| Crystal | Symmetry | Case | Functional | Remark | Surface energy [J/m2] |
|---|---|---|---|---|---|
| tetragonal CePt₂In₆Pb | I4/mmm, tetragonal | (116) facet | RPBE | - | 0.59 |
| hexagonal BaPt₃Au₂ | P6/mmm, hexagonal | (303̄1) facet | r²SCAN | - | 1.25 |
| Ti4N | Pm-3m | (100) surface | r²SCAN | - | 1.87 |
| PON | I212121 | (101) surface | r²SCAN | - | 1.26 |
| cubic YHf₃Ir₂ | Fd3̄m, cubic | (311) facet | r²SCAN | - | 1.69 |
| monoclinic Mg₄HfTi₅O₁₆ | Cm, monoclinic | (001) facet | r²SCAN | may be polar | 1.12 |
| Sc3WO7 | C2221 | (011) surface | r²SCAN | - | 0.78 |
| half-Heusler titanium nickel tin | F4̄3m, cubic | (331) facet, ISPIN = 1 | r2SCAN+rVV10 | may be polar | 2.33 |
| Na2Zn2O3 | P43212 | (111) surface | r²SCAN | - | 0.85 |
| monoclinic ScZr₅N₄ | C2/m, monoclinic | (112̄) facet | GGA-PBEsol | - | 1.64 |
| orthorhombic Gd₁₁ScAl₂₀O₄₈ | F222, orthorhombic | (011) facet | r²SCAN | - | 1.66 |
| jeppeite (K2Ti6O13) | C2/m | (010) surface | r²SCAN | - | 0.83 |
| Y8Sc7CrO24 | P-1 | (1-10) surface | r²SCAN | - | 1.49 |
| FeN | F-43m | (110) surface | r²SCAN | - | 1.72 |
| monoclinic Sc₃IrC₄ | C2/m, monoclinic | (111) facet | r²SCAN | - | 2.11 |
| orthorhombic nickel tellurite | Pnma, orthorhombic | (110) facet | r²SCAN | - | 0.61 |
| orthorhombic Fe₁₄CoGa | Cmmm, orthorhombic | (111) facet | r²SCAN | - | 2.43 |
| tetragonal Pd₇Au₅ | P4̄m2, tetragonal | (001) facet | r²SCAN | - | 1.46 |
| rhombohedral Ge₂Se₃ | R3̄m, rhombohedral | (0001) facet | r2SCAN+rVV10 | - | 0.18 |
| rhombohedral La₂MgAl₃ | R3̄m, rhombohedral | (101̄1) facet | r2SCAN+rVV10 | - | 1.30 |
| trigonal Ce₃Bi₂S | P3̄m1, trigonal | (101̄1) facet | r²SCAN | - | 0.81 |
| monoclinic Tl₃AgTe₂ | P2₁/c, monoclinic | (010) facet | r2SCAN+rVV10 | - | 0.33 |
| monoclinic HfV₄₇N₂₄ | Cm, monoclinic | (110) facet | r²SCAN | - | 3.01 |
| Mg8Hg7Zn16GeS32 | P-42m | (212) surface | r²SCAN | may be polar | 0.61 |
| tetragonal CaZrMn₄Si₄ | P4/mmm, tetragonal | (001) facet | r²SCAN | - | 1.49 |
| Rh2Ge | Pnma | (001) surface | r²SCAN | - | 1.95 |
| moncheite (platinum ditelluride) | - | (0001) facet | r2SCAN+D4 | - | 0.23 |
| HfNi4As2 | P42/mnm | (210) surface, no spin | r²SCAN | - | 1.60 |
| hexagonal TmFe₆Sn₆ | P6/mmm, hexagonal | (101̄1) facet | r²SCAN | - | 1.05 |
| cubic TiMnFe₄ | F4̄3m, cubic | (210) facet | r²SCAN | - | 2.40 |
| tetragonal Nb₃Mo | P4/mmm, tetragonal | (112) facet | r²SCAN | - | 2.70 |
| trigonal CaMgZnP₂ | P3m1, trigonal | (0001) facet | r²SCAN | - | 0.71 |